Task: estimate the r²SCAN+SOC result for a two-dimensional (2D) nanosheet of W2S3Te (space group C2/m) (thickness 1 layer) (remark: doubtful).
Answer: E_vac − E_CBM 4.4 eV

Q: What does DFT (PBEsol) give for B substituting for C (next to 2 Cr, 1 Hf and 3 Ti) in HfTi2CrC4 (space group P-1) (1 in 16)?
A: The cell parameter a is 3.064 Å, the cell length b is 5.276 Å, the c is 5.304 Å, the mean distance between the dopant and its 6 nearest neighbours is 2.201 Å and the volumetric strain based on volume per atom is 0.446 %.

Q: What does DD-PBE0 give for a neutral Pb monovacancy (V_Pb) (site 1 of 2) in Pb2HfSnO6 (space group R3) (30 atoms per supercell)?
A: The computed widest DOS gap near the Fermi level EF is 2.060 eV and the computed energy separation between the highest filled and lowest empty states is 1.298 eV.

Task: estimate the DFT (PBEsol) result for a neutral O vacancy (site 2 of 5) in NaBaScSi2O7 (space group P21/m) (24-atom cell, from the pure elements).
Answer: E_form 5.8 eV

Q: What does WC give for the (010) surface plane of BaPd2SnSb (space group P2_1/m) (slab thickness = 4.7 Å)?
A: The electronic density of states near the Fermi level (within about 0.2 eV) is 0.812 states/eV per atom.

Task: estimate the DFT (PBEsol) result for IrPt8 (space group I4/mmm).
Answer: electronic density of states near the Fermi level (within about 0.2 eV) 1.765 states/eV per atom

Task: estimate the HSE06 hybrid DFT result for the (100) surface plane of Zn4O3S (space group I-42m) (slab thickness = 9.6 Å).
Answer: E_vac − E_CBM 4.0 eV

Task: estimate the rVV10 result for a neutral Al antisite on the Pt site (Al_Pt) (next to 8 Pt and 4 Ta) in TaPt6Al (space group P4/mmm) (32 atoms per supercell).
Answer: electronic density of states near the Fermi level (within about 0.4 eV) 0.509 states/eV per atom